DFT results

Q: What does r2SCAN+U give for ScVO3 (Pnma)?
A: The cell volume per atom is 10.3 Å3/atom.

Q: What does DFT-r2SCAN give for NiTa₅Si₂ (I4/mcm)?
A: The cell volume per atom is 15.7 Å3/atom.

Q: What does DFT-r2SCAN give for Fe₃Mn₃CaP₄ (P-6m2)?
A: The cell volume per atom is 13.4 Å3/atom.

Task: estimate the DFT-PBE result for NaGd3N2F4 (P-3m1).
Answer: cell volume per atom 14.9 Å3/atom